Simulation summary

Calculations on I substituting for Te in VPt2Se4Te2 (C2/m) (1 in 6) with rVV10 yield a D(E) averaged from about 0.4 eV below to about 0.4 eV above E_F of 0.550 states/eV per atom, a near-E_F spin polarization of 50.50 %, a total spin magnetic moment of the cell of 5.143 μ_B and a highest spin moment of any atom of 1.706 μ_B. Calculations on the Pd_Au defect (site 2 of 2) in Au4Ca5In (#123) (site fraction 1/16) with DFT (PBEsol) yield a D(E) averaged from about 0.4 eV below to about 0.4 eV above E_F of 0.551 states/eV per atom.